DFT results

m-ZrO$_{2}$, carbon–calcium complex (CO–CaZr), charge state +4, 3-fold coordinated O site, C1 symmetry by PBEsol at r2SCAN's lattice => mean distance from C to 3 O neighbours (for the defect's C) 1.287 Å